Crystal, Symmetry, Method, Plasma frequency [eV], Rms Fermi velocity [×10⁵ m/s], Resistivity times mean free path [×10⁻¹⁶ Ω m²], Lowest plasma frequency [eV], Highest plasma frequency [eV], Resistivity times mean free path along best axis [×10⁻¹⁶ Ω m²]
Rh6MnMo5, Cmmm, r2SCAN, 4.66, 4.63, 11.3, 4.35, 5.21, 8.76
Mg2In5Bi4, P2/m, r²SCAN+rVV10, 4.59, 7.69, 19.8, 3.49, 5.96, 13.4
Zn5Ti4Sc, P4/mmm, r2SCAN, 2.21, 2.96, 31.9, 1.79, 2.39, 27.1
TiSeS, P2/m, r²SCAN+rVV10, 1.11, 3.30, 149, 0.44, 1.38, 107
Zn2NiCa2, C2/m, r2SCAN, 3.63, 4.21, 17.6, 2.85, 4.28, 13.8
PdTe2Se, P-1, r²SCAN+rVV10, 1.80, 3.33, 54.0, 1.52, 2.11, 42.5
Al2ScGe, I4/mmm, r2SCAN, 5.64, 8.92, 14.3, 5.43, 5.74, 14.3
Pt3BiO6, Cmmm, r2SCAN, 2.36, 3.30, 31.4, 1.58, 3.32, 16.7